Simulation summary

Crystal	Symmetry	System	Functional	Result
SrCr$_{2}$C$_{2}$	I4/mmm	(001) in-plane biaxial strain of -1%	PBEsol+DMFT	largest lasting moment of a d shell in the paramagnet 0.570 μB; largest instantaneous moment of a d shell 1.956 μB; mass enhancement of the quasiparticles 1.494
Fe$_{2}$PtPd	Cmmm	-	PBEsol+DMFT	largest lasting moment of a d shell in the paramagnet 2.644 μB; largest instantaneous moment of a d shell 2.845 μB
LaRh2Li4	I4/mmm	-	PBEsol+DMFT	largest lasting moment of a d shell in the paramagnet 0.137 μB; largest instantaneous moment of a d shell 1.127 μB; mass enhancement of the quasiparticles 1.133
V10CrMo	C2/m	-	PBEsol+DMFT	largest lasting moment of a d shell in the paramagnet 0.363 μB; largest instantaneous moment of a d shell 2.028 μB; mass enhancement of the quasiparticles 1.325
K$_{2}$NaNbSe$_{4}$	I-42m	-	PBEsol+DMFT	largest lasting moment of a d shell in the paramagnet 0.063 μB; largest instantaneous moment of a d shell 1.661 μB
TiCoSi	P4/nmm	at 15 GPa	PBEsol+DMFT	largest lasting moment of a d shell in the paramagnet 0.147 μB; largest instantaneous moment of a d shell 1.624 μB; mass enhancement of the quasiparticles 1.230
TaVPt6	Cmmm	+2.4% biaxial strain in the (001) plane	PBEsol+DMFT	largest lasting moment of a d shell in the paramagnet 0.795 μB; largest instantaneous moment of a d shell 2.042 μB; mass enhancement of the quasiparticles 1.386
MgTiRhAl	F-43m	-	PBEsol+DMFT	largest lasting moment of a d shell in the paramagnet 0.052 μB; largest instantaneous moment of a d shell 1.663 μB